DFT results

LiScS2 (#156), As at the S position (site 6 of 6), on 1 of 18 sublattice sites / PBE / net spin moment of the cell: 1 μB / largest spin moment on one atom: 0.294 μB
sodium ferrite (NaFeO2) (#12), neutral vacant Fe site, 32-atom simulation cell / SCAN / net spin moment of the cell: 8 μB / largest spin moment on one atom: 3.973 μB
Ga2CS (#160), neutral vacant Ga site (4-fold site), 28-atom simulation cell / PBE+D3(BJ) (remark: doubtful: the moment doesn't fit the electron count, so bands are partly filled on this k-mesh) / net spin moment of the cell: 0.806 μB / largest spin moment on one atom: 0.810 μB
InGa4P4Sb (#8), neutral vacant Ga site (site 3 of 4), 30-atom simulation cell / LDA (remark: doubtful: the moment doesn't fit the electron count, so bands are partly filled on this k-mesh) / net spin moment of the cell: 0.565 μB / largest spin moment on one atom: 0.070 μB